DFT (PBE) predicts that Cd3Hg3Be5ZnS12 (P31m, #157) has an alloy formation enthalpy from the P3m1 parent compounds CdHgZn2S4 and CdHgBe2S4 of 0.181 meV per atom.
DFT-LDA predicts that Cd3Hg3Be2Zn4S12 (Cm) (remark: doubtful: it includes the strain energy of another functional's geometry) has an alloy formation enthalpy from the P3m1 parent compounds CdHgZn2S4 and CdHgBe2S4 of -3.125 meV per atom.